r2SCAN+rVV10 predicts that Co adatom on monolayer WSe2, biaxial tensile strain ε = 1.5%, single-adatom limit (remark: this method missed its lab check on metal adatoms; one such structure, met by chance) has an adsorption energy from the free atom, once it has entered or rearranged the surface of -1.923 eV.

r2SCAN+rVV10 gives a lone Zr ad-atom directly on GaN(10-10), with no layer in between (remark: this method missed its lab check on metal adatoms; one such structure, met by chance) an adsorption energy from the free atom, once it has entered or rearranged the surface of -7.209 eV.

r2SCAN+rVV10 gives a Zr adatom on Au(100) (remark: this method missed its lab check on metal adatoms; probably depends on the cell's size; one such structure, met by chance) an adsorption energy from the free atom, once it has entered or rearranged the surface of -6.539 eV.

r2SCAN+rVV10 predicts that a single Pt adatom at an A step (with a square microfacet) of Ag(111) (remark: this method missed its lab check on metal adatoms; one such structure, met by chance) has an adsorption energy from the free atom, once it has entered or rearranged the surface of -5.648 eV.

DFT (PBEsol) gives isolated Hf(ads) at step B (triangular microfacet) of Pd(111) (remark: the same calculation in r2SCAN+rVV10 missed its lab check on metal adatoms; the program warned about an electronic state; one such structure, met by chance) an adsorption energy from the free atom, once it has entered or rearranged the surface of -10.032 eV.

r2SCAN+rVV10 predicts that an adsorbed Ta monomer on compressively strained Cu(110) (3%, biaxial) (remark: this method missed its lab check on metal adatoms; one such structure, met by chance) has an adsorption energy from the free atom, once it has entered or rearranged the surface of -5.972 eV.